DFT results

* InAgGeSe4 in I-4: G₀W₀@r2SCAN (with r2SCAN's spin-orbit coupling added) theoretical lowest direct G₀W₀ quasiparticle gap including SOC 1.93 eV, theoretical difference between the direct and fundamental band gaps (G0W0+SOC) 0.00 eV
* InZn2AgTe4 in I-4: G₀W₀@r2SCAN (with r2SCAN's spin-orbit coupling added) theoretical lowest direct G₀W₀ quasiparticle gap including SOC 1.22 eV, theoretical difference between the direct and fundamental band gaps (G0W0+SOC) 0.00 eV
* Zn2SiTe4 in I-42m: G₀W₀@r2SCAN (with r2SCAN's spin-orbit coupling added) theoretical lowest direct G₀W₀ quasiparticle gap including SOC 2.61 eV, theoretical difference between the direct and fundamental band gaps (G0W0+SOC) 0.53 eV
* ordered LaSe1.75S0.25 in P1: G₀W₀@r2SCAN (with r2SCAN's spin-orbit coupling added) theoretical lowest direct G₀W₀ quasiparticle gap including SOC 1.54 eV, theoretical difference between the direct and fundamental band gaps (G0W0+SOC) 0.77 eV